GGA-PBEsol run on PdNi2InSb in P3m1, at 5 GPa finished: minimum optical phonon frequency ω_min at the Γ point (imaginary modes negative) = 93.46 cm⁻¹